[PBE0] CdHgZn2Se4 [P3m1], +2% biaxial strain in the (0001) plane: theoretical smallest direct gap = 1.545 eV
[r²SCAN] SrCo₂P₂ [I4/mmm], +1.6% uniaxial strain along [001]: magnetic moment = 0.16 μB/atom
[PBEsol] InGaZnO₄ [R3m], +2.4% biaxial strain in the (0001) plane: strain normal to the (0001) plane = -2.345 %
[PBEsol] In₂NAs [P4̄m2]: density = 6.254 g/cm³, mean distance to the nearest neighbour = 2.324 Å, lattice constant a = 3.900 Å, lattice constant c = 5.561 Å, mean distance from the As site to its 4 nearest neighbours = 2.570 Å